Simulation summary

formula & symmetry & functional & remark & formation energy from the elements [eV/atom] \\
\hline
LaRhGe$_{3}$ & #107 & WC & - & -0.78 \\
Sn$_{3}$PtSe$_{8}$ & #166 & DFT (r2SCAN) & doubtful: it includes the strain energy of another functional's geometry & -0.45 \\
Hf2CSi & Pmn21 & PET-MAD-S 1.6 (machine-learned potential) & - & -0.61 \\
Li5Mg & P-62m & SevenNet-0 (machine-learned potential) & - & -0.02 \\